Calculated properties

Q: What does N12 give for Cd3SbBr3 [Pm-3m] (-3.6% biaxial strain in the (111) plane)?
A: The reflectance at 589 nm is 28.97 %, the refractive index at 589 nm is 2.893, the extinction coefficient at 589 nm is 1.065, the refractive index at 193 nm is 1.429 and the extinction coefficient at 193 nm is 1.264.

Q: What does PET-MAD-S 1.6 (machine-learned potential) give for Bi2NiRuTi2 [I-42d] (+1.6% equibiaxial strain in (001), other strain components zero)?
A: The energy relative to the unstrained cell is 8.093 meV/atom and the mean in-plane stress, positive in tension is 4.118 GPa.

Q: What does rev-vdW-DF2 give for Sn2Ta2SSe7 [P3m1] (+0.8% biaxial strain in the (0001) plane)?
A: The volume is 24.0 Å³/atom.

Q: What does MS2 give for In2Al3P4Sb [Imm2] (remark: doubtful)?
A: The mean electron mass is 0.35 m_e.

Q: What does HISS give for Nb3V2W3 [Immm]?
A: The calculated band gap is 0.00 eV.

Task: estimate the PET-MAD-S 1.6 (machine-learned potential) result for InSbS2 [P2/m] (remark: without LO-TO splitting).
Answer: top optical phonon 341 cm-1

Task: estimate the rigid-ion Morse (force field) result for SnGe3O8 [C2/m] (ε_[100] = +1%, uniaxial).
Answer: energy relative to the unstrained cell 0.894 meV/atom and uniaxial stress, positive in tension 2.861 GPa

Task: estimate the rVV10 result for C4H10Se [P21] (2 GPa).
Answer: longest distance from Se to its first shell of neighbours 1.490 Å and change in volume -11.83 %

Task: estimate the r²SCAN result for W5MoNb [Cm] (+1.5% isotropic strain within the (001) plane).
Answer: longest distance from Nb to its first shell of neighbours 2.802 Å and strain normal to the (001) plane -1.267 %

Q: What does r²SCAN give for Sn2Pd3Ni5Sr4Ge6 [Fmm2]?
A: The volume is 19.0 Å³/atom.

Q: What does PBEsol+SOC give for Al2Ag5 [I4/mmm] (2.5 GPa)?
A: The density of states within about 0.2 eV of the Fermi level is 0.228 states/eV per atom.

Q: What does r²SCAN give for Mg2GeO4 (magnesium orthogermanate) [C2/m]?
A: The energy of formation is -2.46 eV/atom.